DFT results

According to B3LYP-D4/C-PCM, the first transition state in the aqueous oxidation of the Si-H bond of Si(OSiH3)3-H (a cluster model of silicon's native oxide) by H2O2 with H3O⁺ (3 further explicit waters, etchant at 1 mol/L, its parts already together, multistep oxidation; at this point: Si-O forms and 2 H transfers) has a length of the Si–H bond to the leaving group of 1.477 Å, a magnitude of the imaginary wavenumber of 464 cm⁻¹, a length of the forming Si–O bond of 1.926 Å and a ∠(incoming group···central atom–leaving group) of 78 degrees. According to B3LYP-D4/C-PCM, the first transition state in the aqueous cleavage of the Si-H bond of Si(OSiH3)2(SiH3)-H (a cluster model of silicon's native oxide) by OH⁻ (3 further explicit waters, etchant at 1 mol/L, associative path; at this point: Si-O forms and H transfer) has a length of the Si–H bond to the leaving group of 1.473 Å, a magnitude of the imaginary wavenumber of 664 cm⁻¹, a length of the forming Si–O bond of 2.628 Å and a ∠(incoming group···central atom–leaving group) of 72 degrees. According to ωB97X-D3(BJ), the gas-phase oxidative addition MoHCp(CO)2 + SiH4 → MoH2(SiH3)Cp(CO)2 (remark: the bond is only partly broken in the product) has a r_Si–H (broken bond, product geometry) of 1.92 Å, a Mayer bond order between the formerly bonded Si and H atoms in the product of 0.25, a distance between the newly bonded Mo and Si atoms in the product of 2.53 Å, a Mayer bond order of the new Mo-Si bond in the product of 0.74, a distance between the newly bonded Mo and H atoms in the product of 1.71 Å and a Mayer bond order of the new Mo-H bond in the product of 0.60. At the B3LYP-D4/C-PCM level, the second transition state in the aqueous oxidation of the Si-H bond of Si(SiH3)2F-H (a cluster model of silicon) by H2O2 (3 further explicit waters, etchant at 1 mol/L, multistep oxidation; at this point: H-O forms, Si-H breaks and O-O breaks) shows a length of the Si–H bond to the leaving group of 1.562 Å and a magnitude of the imaginary wavenumber of 630 cm⁻¹. According to ωB97X-D3(BJ), gaseous SiH2(OSiH3)⁻ (singlet, anion of: dihydrido(siloxo)silicon) has a distance between the central Si atom and a coordinating H atom of 1.550 Å, a distance between the central Si atom and a coordinating O atom of 1.775 Å, a H-Si-H angle (at the central atom) of 92 degrees, a smallest H-Si-O angle (at the central atom) of 97 degrees and a largest H-Si-O angle (at the central atom) of 98 degrees. At the B3LYP-D4/C-PCM level, the intermediate in the aqueous oxidation of the Si-H bond of Si(SiH3)3-H (a cluster model of silicon) by H2O2 with NH3 (3 further explicit waters, etchant at 1 mol/L, its parts already together, multistep oxidation; at this point: adduct) shows a length of the Si–H bond to the leaving group of 1.575 Å, a new-bond length d(Si–O) of 2.025 Å and an angle between the newly formed bond and the leaving-group bond of 176 degrees. According to ωB97X-D3(BJ), the transition structure for IrH(SiH₃)Cl₃ formation from IrCl₃ and SiH₄ by gas-phase oxidative addition (step 1 of 2 on the singlet surface) (remark: spin-contaminated) has an interatomic distance R(Si-H) for the bond cleaved during the reaction of 1.48 Å, a Mayer bond order of the reaction's scissile Si–H bond of 0.94, an Ir–Si separation for the bond created by the reaction of 3.52 Å, a Mayer bond index of the Ir-Si bond that the reaction creates of 0.07, an Ir–H separation for the bond created by the reaction of 3.33 Å and a Mayer bond index of the Ir-H bond that the reaction creates of 0.00. At the B3LYP-D4/C-PCM level, the second transition state in the aqueous cleavage of the Si-H bond of SiF3-H by HF2⁻ (3 further explicit waters, etchant at 1 mol/L, associative path; at this point: Si-F forms and 2 H transfers) shows a length of the Si–H bond to the leaving group of 1.479 Å, a magnitude of the imaginary wavenumber of 109 cm⁻¹, a length of the forming Si–F bond of 2.267 Å and a ∠(incoming group···central atom–leaving group) of 79 degrees. At the B3LYP-D4/C-PCM level, the second intermediate in the aqueous cleavage of the Si-H bond of SiH(SiH3)2-H (a cluster model of silicon) by OH⁻ (3 further explicit waters, etchant at 1 mol/L, associative path; at this point: with the bond broken and a new group on the center) shows a length of the Si–H bond to the leaving group of 3.449 Å, a new-bond length d(Si–O) of 1.653 Å and an angle between the newly formed bond and the leaving-group bond of 37 degrees. According to B3LYP-D4/C-PCM, the first transition state in the aqueous cleavage of the Si-H bond of Si(GeH3)(OH)2-H (a cluster model of SiGe) by HF2⁻ (3 further explicit waters, etchant at 1 mol/L, associative path; at this point: Si-F forms and 2 H transfers) has a length of the Si–H bond to the leaving group of 1.475 Å, a magnitude of the imaginary wavenumber of 132 cm⁻¹, a length of the forming Si–F bond of 2.231 Å and a ∠(incoming group···central atom–leaving group) of 77 degrees. At the B3LYP-D4/C-PCM level, the second transition state in the aqueous oxidation of the Si-H bond of SiH2(GeH3)-H (a cluster model of SiGe) by peracetic acid (3 further explicit waters, etchant at 1 mol/L, multistep oxidation; at this point: H-O forms, Si-H breaks, O-O breaks and H transfer) shows a length of the Si–H bond to the leaving group of 1.557 Å and a magnitude of the imaginary wavenumber of 582 cm⁻¹. According to B3LYP-D4/C-PCM, the second transition state in the aqueous oxidation of the Si-H bond of Si(SiH3)(PH2)(OH)-H (a cluster model of silicon with phosphorus) by HO2⁻ (3 further explicit waters, etchant at 1 mol/L, multistep oxidation; at this point: H-O forms, Si-H breaks, O-O breaks and H transfer) has a length of the Si–H bond to the leaving group of 1.621 Å and a magnitude of the imaginary wavenumber of 650 cm⁻¹. According to B3LYP-D4/C-PCM, the transition state in the aqueous cleavage of the Si-H bond of SiH(SiH3)2-H (a cluster model of silicon) by HF with HCl (3 further explicit waters, etchant at 1 mol/L, its parts already together, direct path with no adduct; at this point: Si-F forms, Si-H breaks and 3 H transfers) has a length of the Si–H bond to the leaving group of 1.721 Å, a magnitude of the imaginary wavenumber of 879 cm⁻¹, a length of the forming Si–F bond of 1.809 Å and a ∠(incoming group···central atom–leaving group) of 179 degrees. According to ωB97X-D3(BJ), gaseous SiHMeCl2⁻ (doublet, anion of: dichloro(methyl)silane) (remark: the ion is at best metastable) has a distance between the central Si atom and a coordinating H atom of 1.492 Å, a R_Si–C of 1.895 Å, a distance between the central Si atom and a coordinating Cl atom of 2.313 Å, a θ(C–Si–Cl) of 96 degrees, a θ(C–Si–H) of 109 degrees and a θ_Cl-Si-Cl of 162 degrees. According to B3LYP-D4/C-PCM, the transition state in the aqueous cleavage of the Si-H bond of Si(SiH3)3-H (a cluster model of silicon) by HCl (3 further explicit waters, etchant at 1 mol/L, its parts already together, direct path with no adduct; at this point: Si-Cl forms, Si-H breaks and H transfer) has a length of the Si–H bond to the leaving group of 1.786 Å, a magnitude of the imaginary wavenumber of 579 cm⁻¹, a length of the forming Si–Cl bond of 2.403 Å and a ∠(incoming group···central atom–leaving group) of 177 degrees. At the B3LYP-D4/C-PCM level, the fifth transition state in the aqueous oxidation of the Si-H bond of SiHF2-H by HO2⁻ (3 further explicit waters, etchant at 1 mol/L, multistep oxidation; at this point: H-O forms, Si-H breaks, O-O breaks and H transfer) shows a length of the Si–H bond to the leaving group of 1.614 Å and a magnitude of the imaginary wavenumber of 720 cm⁻¹. At the ωB97X-V level, the transition state of the gas-phase reaction MoO2Br2 + SiH(NH2)3 → MoH(O)(OSi(NH2)3)Br2 (singlet path; second reactant: a molecular model of a hydride on nitride; surface modeled: silicon nitride) (remark: another of the model's groups binds in the highest saddle, which may lie too low) shows a bond-breaking Si···H distance of 1.69 Å, a Mayer bond order for the Si-H bond being cleaved of 0.42, a length of the forming Mo–H bond of 1.82 Å, a BO_Mayer(Mo–H) of the forming bond of 0.51, a length of the forming Si–O bond of 2.09 Å and a BO_Mayer(Si–O) of the forming bond of 0.44. At the B3LYP-D4/C-PCM level, the second transition state in the aqueous cleavage of the Si-H bond of SiHF2-H by OH⁻ (3 further explicit waters, etchant at 1 mol/L, associative path; at this point: Si-H breaks) shows a length of the Si–H bond to the leaving group of 2.670 Å and a magnitude of the imaginary wavenumber of 270 cm⁻¹. According to ωB97X-D3(BJ), the SiH₃N(CH₃)₂···SiF₂ reactant complex on the gas-phase insertion pathway to CH₃N(CH₃)SiH₂SiHF₂ (singlet state) has an interatomic distance R(Si-H) for the bond cleaved during the reaction of 1.47 Å, a Mayer bond order of the reaction's scissile Si–H bond of 0.97, an interatomic distance for the Si-Si bond made in the reaction of 3.18 Å, a Si–Si Mayer bond order (bond formed in the reaction) of 0.05, a Si–H separation for the bond created by the reaction of 3.34 Å and a Mayer bond index of the Si-H bond that the reaction creates of 0.00. At the ωB97X-D3(BJ) level, the activated complex in the gas-phase protolytic reaction between SiHCl₃ and HI that yields SiCl₃I and H₂ (singlet-state reaction) shows a bond-breaking Si···H distance of 1.67 Å, a Mayer bond order for the Si-H bond being cleaved of 0.44, a bond-breaking H···I distance of 2.01 Å, a Mayer bond order for the H-I bond being cleaved of 0.30, a length of the forming Si–I bond of 2.82 Å and a BO_Mayer(Si–I) of the forming bond of 0.66. At the ωB97X-D3(BJ) level, the IrCl₃···SiH₄ precursor complex on the gas-phase oxidative-addition pathway to IrH(SiH₃)Cl₃ (2S+1 = 3) shows an interatomic distance R(Si-H) for the bond cleaved during the reaction of 1.49 Å, a Mayer bond order of the reaction's scissile Si–H bond of 0.93, an Ir–Si separation for the bond created by the reaction of 3.56 Å, a Mayer bond index of the Ir-Si bond that the reaction creates of 0.07, an Ir–H separation for the bond created by the reaction of 3.22 Å and a Mayer bond index of the Ir-H bond that the reaction creates of 0.00. According to ωB97X-D3(BJ), gaseous SiH(OH)3⁺ (doublet, cation of: trihydroxysilane) has a distance between the central Si atom and a coordinating H atom of 1.963 Å, a distance between the central Si atom and a coordinating O atom of 1.577 Å, a θ(H–Si–O) of 95 degrees and a θ_O-Si-O of 119 degrees. According to B3LYP-D4/C-PCM, the second transition state in the aqueous oxidation of the Si-H bond of Si(GeH3)(OH)2-H (a cluster model of SiGe) by HO2⁻ (3 further explicit waters, etchant at 1 mol/L, multistep oxidation; at this point: H-O forms, Si-H breaks and O-O breaks) has a length of the Si–H bond to the leaving group of 1.562 Å and a magnitude of the imaginary wavenumber of 559 cm⁻¹. At the B3LYP-D4/C-PCM level, the second transition state in the aqueous cleavage of the Si-H bond of Si(GeH3)(OH)2-H (a cluster model of SiGe) by water (3 further explicit waters, in pure water, associative path; at this point: Si-H breaks and H transfer) shows a length of the Si–H bond to the leaving group of 1.711 Å and a magnitude of the imaginary wavenumber of 998 cm⁻¹. At the B3LYP-D4/C-PCM level, the second transition state in the aqueous cleavage of the Si-H bond of SiHF2-H by HF (3 further explicit waters, etchant at 1 mol/L, associative path; at this point: Si-H breaks and H transfer) shows a length of the Si–H bond to the leaving group of 1.741 Å and a magnitude of the imaginary wavenumber of 680 cm⁻¹. According to B3LYP-D4/C-PCM, the intermediate in the aqueous cleavage of the Si-H bond of SiH(SiH3)2-H (a cluster model of silicon) by HF (3 further explicit waters, etchant at 1 mol/L, associative path; at this point: adduct) has a length of the Si–H bond to the leaving group of 1.491 Å, a new-bond length d(Si–F) of 1.945 Å and an angle between the newly formed bond and the leaving-group bond of 86 degrees. At the B3LYP-D4/C-PCM level, Si(OH)₃–H in an aqueous environment (before reaction begins at the bond denoted by the dash) shows a length of the Si–H bond to the leaving group of 1.467 Å. At the ωB97X-D3(BJ) level, the gas-phase oxidative addition IrCp + SiH2Cl2 → IrH(SiHCl2)Cp shows a r_Si–H (broken bond, product geometry) of 2.44 Å, a Mayer bond order between the formerly bonded Si and H atoms in the product of 0.11, a distance between the newly bonded Ir and Si atoms in the product of 2.23 Å, a Mayer bond order of the new Ir-Si bond in the product of 1.09, a distance between the newly bonded Ir and H atoms in the product of 1.60 Å and a Mayer bond order of the new Ir-H bond in the product of 0.83. According to ωB97X-D3(BJ), gaseous SiH2(NEt2)2⁺ (doublet, cation of: bis(diethylamino)silane (BDEAS)) has a distance between the central Si atom and a coordinating H atom of 1.474 Å, a length of the shortest bond between central Si and ligand N of 1.674 Å, a longest Si–N distance from the central atom to a ligand of 1.856 Å, a θ_H-Si-H of 116 degrees, a smallest H–Si–N valence angle of 101 degrees and a largest angle subtended at Si by H and N of 114 degrees. At the ωB97X-D3(BJ) level, the gas-phase insertion SiH2Cl2 + SiH2 → SiH3SiHCl2 shows an internuclear separation of the reacting Si–H bond in the first reactant of 1.47 Å, a Mayer bond order (MBO) of the reactive Si–H bond in the first reactant of 0.94 and a Si Hirshfeld charge (first reactant) of 0.35 e. According to ωB97X-D3(BJ), the gas-phase oxidative addition RhCl(CO)2 + SiH4 → RhH(SiH3)Cl(CO)2 has a r_Si–H (broken bond, product geometry) of 1.99 Å, a Mayer bond order between the formerly bonded Si and H atoms in the product of 0.22, a distance between the newly bonded Rh and Si atoms in the product of 2.32 Å, a Mayer bond order of the new Rh-Si bond in the product of 0.93, a distance between the newly bonded Rh and H atoms in the product of 1.57 Å and a Mayer bond order of the new Rh-H bond in the product of 0.73. At the B3LYP-D4/C-PCM level, the second transition state in the aqueous oxidation of the Si-H bond of SiH(SiH3)2-H (a cluster model of silicon) by H2O2 with F⁻ (3 further explicit waters, etchant at 1 mol/L, its parts already together, multistep oxidation; at this point: H-O forms, Si-H breaks, O-O breaks and H transfer) shows a length of the Si–H bond to the leaving group of 1.659 Å and a magnitude of the imaginary wavenumber of 729 cm⁻¹.